[r2SCAN] zinc-blende InP, Sb substituting for In, net spin moment: 1 μB for charge +1, 0 μB for charge 0: mass-weighted displacement ΔQ between charge states +1 and 0 = 1.81 amu^½ Å, peak atomic displacement for the +1/0 charge-state pair = 0.09 Å
[HISS] InGaZnO4 (space group P2/m), Al on Ga's site next to a vacancy of Ga, with its cations ordered, net spin 0 μB at charge -1 and 1 μB at charge -2, in a metastable form at charge -1 (remark: one charge is never the lowest (negative U)): mass-weighted displacement ΔQ between charge states -1 and -2 = 5.76 amu^½ Å, peak atomic displacement for the -1/-2 charge-state pair = 0.97 Å
[r2SCAN] CuAu-I ordered InGaAs2 (space group P-4m2), Re on Ga's site, net spin 1 μB at charge +1 and 0 μB at charge 0 (remark: one charge would lose its carrier to a band): mass-weighted displacement ΔQ between charge states +1 and 0 = 1.09 amu^½ Å, peak atomic displacement for the +1/0 charge-state pair = 0.03 Å
[HSE06] O vacancy in the vicinity of the a-HfO₂/a-La₂O₃ interface, z = 3.2 Å into a-HfO₂ (z = 0 at interface 2), bonding neighbors: 3 Hf (remark: one site in one model; not converged with the cell's size; a lower structure may be missing; this method missed its lab check; includes rebonding): mass-weighted displacement ΔQ between charge states +2 and 0 = 19.3 amu^½ Å
[DD-r2SCAN] o-HfO₂ (space group Pca2₁), Sr substituting for Hf, net spin moment: 1 μB for charge +1, 0 μB for charge 0 (remark: the same atoms are lower as another defect): mass-weighted displacement ΔQ between charge states +1 and 0 = 3.32 amu^½ Å, peak atomic displacement for the +1/0 charge-state pair = 0.22 Å
[HSE06] β-Si3N4 (space group P63/m), Ge on Si's site next to interstitial H, net spin 1 μB at charge -2 and 0 μB at charge -3, in a metastable form at charge -3 (remark: it has rearranged away from the named sites; one charge is never the lowest (negative U); the pair isn't bound at some charges): mass-weighted displacement ΔQ between charge states -2 and -3 = 2.19 amu^½ Å, peak atomic displacement for the -2/-3 charge-state pair = 0.20 Å
[HISS] cubic BAs (space group F-43m), Sb on B's site, net spin 1 μB at charge +1 and 0 μB at charge 0: mass-weighted displacement ΔQ between charge states +1 and 0 = 5.30 amu^½ Å, peak atomic displacement for the +1/0 charge-state pair = 0.47 Å
[HSE06] beta-SiC, Mg substituting for Si, net spin moment: 3 μB for charge +1, 2 μB for charge 0: mass-weighted displacement ΔQ between charge states +1 and 0 = 0.77 amu^½ Å, peak atomic displacement for the +1/0 charge-state pair = 0.06 Å